Computed values

Formula & Symmetry & System & Method & Ionization potential [eV] \\
\hline
RbBS3(001) surface & P21/c & 8.4 Å thick film & DFT (PBEsol) & 4.8 \\
Ba2Se3(010) surface & Cmc21 & 17.6 Å thick film & DFT (LDA) & 4.2 \\